Calculated properties

Calculations on dissolved Ta in NiAl in Pm-3m (rich limits set by the pure elements or spontaneous vacancies, ignoring other compounds) with r²SCAN (remark: this method missed its lab check; this route is in doubt) yield an equilibrium activation energy of diffusion by Ni vacancies, from its most stable site (Ni-rich) of 6.69 eV, an equilibrium activation energy of diffusion by Al vacancies, from its most stable site (Ni-rich) of 2.77 eV, an equilibrium activation energy of diffusion by Ni vacancies, from its most stable site (Al-rich) of 3.52 eV and an equilibrium activation energy of diffusion by Al vacancies, from its most stable site (Al-rich) of 3.82 eV.